Computed values

r2SCAN+rVV10 gives the (11-20) face of strontium ruthenium iron oxide (SrRuFeO6) in P312, trigonal (thickness t = 10.1 Å) a net moment of 0.44 μB per atom. BEEF-vdW predicts that the (100) face of Pt-Ni-Al compound PtNi3Al4 in I4/mmm, tetragonal (thickness t = 10.3 Å) has a work function of 4.97 eV. SG4 predicts that Rb substituting for Sr in SrSnO3 in Imma (1 in 6) has a substitution energy of 4.90 eV. OFR2 predicts that a neutral Al vacancy (next to 1 Al, 2 As and 4 Sb) in Al2AsSb in Cm, monoclinic (32 atoms/cell) has a density of states within about 0.4 eV of the Fermi level of 0.337 states/eV per atom. DFT-PBEsol predicts that La5NS4 in R-3m, rhombohedral has a lowest optical phonon at the zone centre (negative if imaginary) of 62.68 cm⁻¹. BEEF-vdW predicts that Mg2Al4Ti2SO11 in P1, triclinic (distant dopant pair) (remark: doubtful: it includes the strain energy of another functional's geometry) has an interaction energy of the pair (negative for attraction) of -0.365 eV. optB88-vdW gives the (11-20) face of molybdenum cobalt nickel silicide (Mo2CoNi2Si4) in P-3m1, trigonal (thickness t = 7.5 Å) (remark: doubtful: it includes the strain energy of another functional's geometry) a surface energy of 1.99 J/m². GAM predicts that a neutral In vacancy in Ag-Zn-In compound AgZnIn in P3m1, trigonal (27-atom simulation cell, with respect to the elemental phases) (remark: doubtful: it includes the strain energy of another functional's geometry) has a defect formation energy of 0.80 eV.